Formula & Space group & Case & Method & Remark & Result \\
\hline
hexagonal lanthanum sesquioxide & P-3m1, trigonal & H interstitial next to a Zr dopant on a La site, charge +1, spin 1/2, about C1 symmetry, nucleus: Zr with 5 O at 2.05 to 2.22 Å and 1 H at 2.42 Å, part of the defect, 2.42 Å from the atom with the most spin & r2SCAN on HSE06 geometries & hardly checked against measurements for such a metal; this charge is never the stable one; the orbital term is left out, and may be large; the isotropic part lacks core polarization; in a test radical the isotropic part was over 25% off the all-electron value & ⁹¹Zr dipolar hyperfine term T (A∥ = a_iso + 2T) -18.0 MHz \\
amorphous phase of In-Ga-Zn-O with 3:1:1 cation stoichiometry & - & O atom (bonded to 4 In; 3.20 Å from the defect) at an O vacancy holding one H (charge +1; as H on metal; the missing O was bonded to 2 In and 1 Ga; nearest metals Ga at 1.8 Å, In at 2.1 Å, In at 2.6 Å, In at 3.2 Å and In at 3.7 Å) & r2SCAN meta-GGA & such values missed their lab check; a learned potential made the glass & ¹⁷O quadrupole coupling constant (C_Q) -1.72 MHz; asymmetry parameter η of the electric field gradient tensor 0.61 \\
aqueous complexation reaction Cd(H2PO4)(H2O)5⁺ + H2PO4⁻ = Cd(H2PO4)2(H2O)4⁰ + H2O & - & ligand, in any protonation state: phosphate & r2SCAN-D4/SMD//B3LYP-D4 with 12 explicit outer waters & the same calculation in ωB97M-V/SMD missed its lab check; the method's mean absolute error on like measurements is 2.9 log units & common logarithm of the equilibrium binding constant at 25 °C -0.2 \\
gaseous Co(EtCp)(OH) & - & name: (ethylcyclopentadienyl)(hydroxo)cobalt & B2GP-PLYP-D3(BJ)//ωB97X-D3(BJ) & not checked against measurements; a ground state's spin is unsure & adiabatic ionization energy 6.72 eV \\
WF6 on fluorine-treated MgO(111), bridging F density 13.1 nm⁻² & - & adsorbed without dissociation, 1.09/nm² & r2SCAN+rVV10 & - & minimum nonbonded W(ads)···F(surf) distance 3.48 Å; maximum change in W–F bond length upon adsorption 0.001 Å \\
clean Cu(110) & - & ordered monolayer of the phosphonic acid C12H27O3P (R-PO(OH)2 → RPO3H* + ½ H2, R = dodecyl), molecular coverage 3.19 nm⁻², 2 per periodic cell & optB88-vdW on rev-vdW-DF2 geometries & not checked against measurements; a thicker slab binds a little more weakly & SAM formation energy per molecule vs the unfunctionalized surface and gas-phase precursor (negative if exothermic) -3.14 eV \\
iron interstitial in methylated silica glass (SiCOH) with two methyls per three silicon atoms & - & charge q = +1, average of all cells & PBEsol on r2SCAN geometries & not checked against measurements; the glass is a bond-switching model; an electronic state is unsure & Em (10 Å, from lowest-energy site) 0.65 eV \\
cleavage of the Si–N bond by H3PO4 in water for the SiF3-NHSi(CH3)3 cluster model of SiCN & - & 3 extra explicit H2O, [etchant] = 1 M, associative pathway & r2SCAN-D4/SMD//B3LYP-D4 & this method missed its lab check & G_rel of the 4th intermediate (adduct, 25 °C, separated reactants as reference) -39.5 kJ/mol; ΔG(separated reactants → product complex) at 25 °C -68.3 kJ/mol \\
bare Ru(0001) & - & band of the symmetric Ru-N stretch of NH2 bonded to two Ru (2 modes per cell) at the reacting site after the step N2H4 → NH2* + NH2* (N2H4 dissociates at its N-N bond), 1.0 nm² cell & rev-vdW-DF2 & not checked against measurements; the product may have lower forms & infrared band strength per cell for out-of-plane polarisation 0.9 km/mol \\
zircon-type hafnium(IV) silicate & - & Si antisite on the Hf site next to a P dopant on a Si site, charge -1, atom: O with 1 P at 1.50 Å and 1 Hf at 2.19 Å, 1.5 Å from the defect & r2SCAN meta-GGA & - & net Bader charge on O in the ground state -1.47 e; Δq_Bader(O) relative to the pristine bulk 0.01 e \\
elementary step cyclo[CH2CH2CHCHCH2CHCHCH]* → cyclo[CH2CHCHCH2CHCHCHCH]* + H* on the Al/Cu-terminated θ-CuAl2(101) surface & - & - & RPBE//rev-vdW-DF2 & not checked against measurements; the surface itself rearranges & reaction energy relative to isolated adsorbed species, without coadsorbate interactions 0.64 eV \\
an extra Sb atom in amorphous AlN & - & Fermi level at mid-gap & r2SCAN+rVV10 on r2SCAN geometries & not checked against measurements; a learned potential made the glass & thermodynamically stable charge state 1 e \\